Ni2Cu3In (P6/mmm, #191) / DFT-r2SCAN / theoretical E_gap 0.00 eV
Na2PdS8O26 (P2_1/c, #14) / DFT-HSE06 / theoretical E_gap 3.92 eV
CoGe3 (I4_1/acd, #142) / DFT-HSE06 / theoretical E_gap 0.00 eV
YMg2Ga6 (P6/mmm) / DFT-r2SCAN / theoretical E_gap 0.00 eV
CoGaF5 (C2/c, #15) / DFT-HSE06 / theoretical E_gap 5.10 eV
MgNiAu2 (I-4m2) / DFT-r2SCAN / theoretical E_gap 0.00 eV
Li3InRh2O6 (C2/m, #12) / DFT-HSE06 / theoretical E_gap 3.61 eV
La2OSe2 (Ibam) / DFT-HSE06 / theoretical E_gap 1.51 eV
Li3OsH7 (Cm, #8) / DFT-HSE06 / theoretical E_gap 4.48 eV
SrAg2VS4 (I222) / DFT-HSE06 / theoretical E_gap 0.00 eV
Zn2BeO3 (Imm2, #44) / DFT-HSE06 / theoretical E_gap 3.58 eV
BaCuTeF (P4/nmm, #129) / DFT-HSE06 / theoretical E_gap 1.94 eV; vs measured: band gap = 2.3 eV (P4/nmm, 298 K, bulk)
ordered Zr0.5Ti0.5C (R-3m, #166) / DFT-HSE06 / theoretical E_gap 0.00 eV
K2SnI2Br2 (C2/m) / DFT-HSE06 / theoretical E_gap 2.78 eV
BaIrP (Cmce, #64) / DFT-HSE06 / theoretical E_gap 0.00 eV
RbSb2 (C2/m) / GW (G0W0 from r²SCAN) / theoretical E_gap 1.16 eV